Computed values

Ba₈O₇(O₂) (space group I4/mmm, no. 139) / r2SCAN meta-GGA / ρ: 5.87 g cm⁻³ / energy above the convex hull of competing phases: 30 meV/atom / cohesive energy per atom: 5.07 eV per atom
Li24NiZn7P4 (space group P3m1) / DFT (PBEsol) / ρ: 2.76 g cm⁻³ / energy above the convex hull of competing phases: 23 meV/atom / Fermi-level density of states: 0.16 per eV per atom
LiRu2O4 (space group Pnma) / r2SCAN meta-GGA / ρ: 6.41 g cm⁻³ / energy above the convex hull of competing phases: 74 meV/atom / cohesive energy per atom: 4.95 eV per atom / Fermi-level density of states: 0.33 per eV per atom
Zn₃Ga₄Al₃Ge₃N₁₃ (space group P6₃, no. 173) / r2SCAN meta-GGA / ρ: 5.46 g cm⁻³ / energy above the convex hull of competing phases: 36 meV/atom / cohesive energy per atom: 4.56 eV per atom
Sr₉Fe₅WO₂₁ (space group Cm, no. 8) / r2SCAN+U / ρ: 5.69 g cm⁻³ / energy above the convex hull of competing phases: 7 meV/atom / Fermi-level density of states: 0.05 per eV per atom
MgHf(BO₃)₂ (space group R3̄, no. 148) / r2SCAN+rVV10 / ρ: 5.50 g cm⁻³ / energy above the convex hull of competing phases: 4 meV/atom / cohesive energy per atom: 6.92 eV per atom
Ti₂Al₂N (space group P3̄m1, no. 164) / r2SCAN meta-GGA / ρ: 3.97 g cm⁻³ / energy above the convex hull of competing phases: 123 meV/atom / cohesive energy per atom: 5.23 eV per atom / Fermi-level density of states: 0.66 per eV per atom
NiPtSi (space group P4/nmm) / r2SCAN meta-GGA / ρ: 12.35 g cm⁻³ / energy above the convex hull of competing phases: -7 meV/atom / cohesive energy per atom: 5.66 eV per atom / Fermi-level density of states: 0.11 per eV per atom